A C atom (bonded to 2 C and Si) of intact adsorbed SiPh(OMe)3 on bare Cu(111) (coverage 0.67 per nm²) was studied in RPBE ΔSCF on r2SCAN+rVV10 geometries (remark: not checked against measurements), where its core-level C 1s binding-energy shift (relative to C bonded to 2 C and Si in gaseous SiPh(OMe)3, after adding the adsorbate-free surface's work function) equals -0.76 eV. A C atom (in a molecule with no bond to the surface; bonded to 3 H and C; C-C 1.54 Å; one of 5 alike) of intact adsorbed 2,2,6,6-tetramethyl-3,5-heptanedione (enol) on α-cristobalite SiO2(101) surface with 2.4 OSi(CH3)3 and 2.4 OH groups per nm² (coverage 0.61 per nm²) was studied in r2SCAN ΔSCF on r2SCAN+rVV10 geometries (remark: not checked against measurements; one of several forms of this termination), where its core-level C 1s binding-energy shift (relative to C bonded to 3 H and C in gaseous Hthd, a weighted mean over 6 such atoms) equals -0.21 eV, its initial-state part of the C 1s shift (relative to C bonded to 3 H and C in gaseous Hthd, a weighted mean over 6 such atoms) equals 0.46 eV and its final-state (screening) part of the C 1s shift (relative to C bonded to 3 H and C in gaseous Hthd, a weighted mean over 6 such atoms) equals -0.67 eV. Within r2SCAN ΔSCF on r2SCAN+rVV10 geometries, a C atom (in C8H13Pt; bonded to 3 H and C) of reacted Pt(MeCp)Me3 (split into C8H13Pt (on Ge) and CH3 (on Ge)) on bare Ge(100) p(2×2) surface with tilted dimers (coverage 0.78 per nm²) (remark: not checked against measurements; other products may be lower) is found to have a core-level C 1s binding-energy shift (relative to C bonded to 3 H and C in gaseous Pt(MeCp)Me3) of -0.45 eV, an initial-state part of the C 1s shift (relative to C bonded to 3 H and C in gaseous Pt(MeCp)Me3) of 0.76 eV and a final-state (screening) part of the C 1s shift (relative to C bonded to 3 H and C in gaseous Pt(MeCp)Me3) of -1.21 eV. A C atom (in C2H5Zn; bonded to 2 H, C and Zn) of the adsorbed product of the step O-H* + ZnEt2 → O-ZnEt* + C2H6 on hydroxyl-terminated monoclinic ZrO2 (-111) (terminal OH: 2.3 nm⁻², bridging OH: 2.3 nm⁻², H2O: 2.3 nm⁻²) (coverage 0.75 per nm²) was studied in PBEsol ΔSCF on r2SCAN+rVV10 geometries (remark: not checked against measurements; the product may have lower forms), where its core-level C 1s binding-energy shift relative to C bonded to 2 H, C and Zn in gaseous ZnEt2 equals -1.00 eV. A C atom (in C7H9; bonded to 3 H and C) of the adsorbed product of the step Ru(EtCp)2 → Ru(EtCp)* + EtCp* on Ru(0001) (clean surface) (coverage 0.99 per nm²) was studied in r2SCAN ΔSCF on r2SCAN+rVV10 geometries (remark: not checked against measurements; the product may have lower forms), where its core-level C 1s binding-energy shift (relative to C bonded to 3 H and C in gaseous Ru(EtCp)2, after adding the adsorbate-free surface's work function) equals -0.25 eV, its initial-state part of the C 1s shift (relative to C bonded to 3 H and C in gaseous Ru(EtCp)2, after adding the adsorbate-free surface's work function) equals 1.81 eV and its final-state (screening) part of the C 1s shift (relative to C bonded to 3 H and C in gaseous Ru(EtCp)2, after adding the adsorbate-free surface's work function) equals -2.06 eV. A C atom (bonded to H and 2 C; C-C 1.38 to 1.39 Å; one of 2 alike) of intact adsorbed pyridine on bare (10-10) face of GaN (coverage 1.01 per nm²) was studied in r2SCAN ΔSCF on r2SCAN+rVV10 geometries (remark: not checked against measurements; less sure, as electrons probably drifted into a level that the hole pulls down), where its core-level C 1s binding-energy shift (relative to C bonded to H and 2 C in gaseous pyridine, the lower in binding energy of 2 such) equals 0.33 eV, its initial-state part of the C 1s shift (relative to C bonded to H and 2 C in gaseous pyridine, the lower in binding energy of 2 such) equals 1.61 eV and its final-state (screening) part of the C 1s shift (relative to C bonded to H and 2 C in gaseous pyridine, the lower in binding energy of 2 such) equals -1.28 eV. Within RPBE ΔSCF on r2SCAN+rVV10 geometries, a C atom (bonded to 2 H and C, and to Al of the surface; one of 2 alike) of intact adsorbed C2H4 on Al(111) (clean surface) (coverage 0.91 per nm²) (remark: not checked against measurements) is found to have a C 1s CLS (reference: C bonded to 2 H and C in C2H4 gas, adsorbate-free surface WF added) of -3.74 eV. A C atom (in CH3Al; bonded to 3 H and Al) of the adsorbed product of the step AlMe2* → AlMe* + Me* (earlier: AlMe3 monomer dissociates at its bond to Me) on bare anatase TiO2(101) (coverage 0.86 per nm²) was studied in HSE06 ΔSCF on r2SCAN+rVV10 geometries (remark: not checked against measurements; the product may have lower forms), where its C 1s BE shift from the vapor-phase AlMe3 value for C with bonds to 3 H and Al equals -0.46 eV.